DFT results

## BaCd2P2 (P-3m1)
r²SCAN results
enthalpy of formation: -0.76 eV atom⁻¹

## Bi2CoDy5 (Pnma)
r²SCAN+rVV10 results
enthalpy of formation: -0.66 eV atom⁻¹